[HSE06 on r2SCAN geometries] a-In–Ga–Zn–O with cation ratio In:Ga:Zn = 1:1:4, Zn atom (neighbours O at 1.92, 1.93, 1.97 and 1.99 Å; nearest metal Ga at 3.14 Å; 2.4 Å from the defect) at interstitial H (charge +1; as a hydroxyl; nearest metals Zn at 2.4 Å, Ga at 2.4 Å, Zn at 2.6 Å, In at 2.7 Å and Ga at 3.3 Å) (remark: such values missed their lab check; a learned potential made the glass; includes a lasting rearrangement of the glass): quadrupole coupling C_Q of ⁶⁷Zn = -10.1 MHz, field-gradient asymmetry η = 0.21
[LAK on r2SCAN geometries] amorphous In-Zn oxide (In:Zn = 1:2), Zn atom (bonded to 4 O at 1.95 to 2.03 Å) (the higher in coupling of 2 such), defect-free, quenched sample 6 (remark: such values missed their lab check; a learned potential made the glass): quadrupole coupling C_Q of ⁶⁷Zn = 15.7 MHz
[DFT-r2SCAN] amorphous InGaZnO4, Zn atom (neighbours O at 1.93, 1.94 and 1.94 Å; H at 1.66 Å; nearest metal Zn at 2.80 Å; 1.66 Å from the defect) at an O vacancy with one H 2.4 Å away (charge -1; as H on metal; the missing O was bonded to 3 In and 1 Ga; the metals nearest to the vacant site are Ga at 1.4 Å, In at 1.9 Å, In at 2.1 Å, In at 2.5 Å and Ga at 3.4 Å) (remark: such values missed their lab check; a learned potential made the glass; it may ionize in a larger cell; metals trap two of the electrons, and in HSE06 such forms are almost never as stable as charge +1): quadrupole coupling C_Q of ⁶⁷Zn = -12.3 MHz, field-gradient asymmetry η = 0.89
[DFT-r2SCAN] amorphous Ga-Zn mixed oxide with a molar Ga-to-Zn ratio of 1:5, Zn atom (bonded to 4 O; 2.43 Å from the defect) at an O vacancy with one H 2.6 Å away (charge -1; as H on metal; the missing O was bonded to 1 Ga and 2 Zn; the metals nearest to the vacant site are Zn at 1.4 Å, Zn at 1.5 Å, Zn at 1.8 Å, Ga at 2.5 Å and Zn at 2.9 Å) (remark: such values missed their lab check; a learned potential made the glass; it may ionize in a larger cell; metals trap two of the electrons, and in HSE06 such forms are almost never as stable as charge +1; the sign means little, as η is near 1): quadrupole coupling C_Q of ⁶⁷Zn = -17.5 MHz, field-gradient asymmetry η = 0.93